* In2SeS (R3m), sheet, 4 layers: LDA (remark: doubtful) VBM depth below vacuum 6.1 eV
* Li2CdSiGe2 (R3m), Pb_{Li} (site 2 of 2), 1 out of 8: PBEsol ΔE_sub 1.9 eV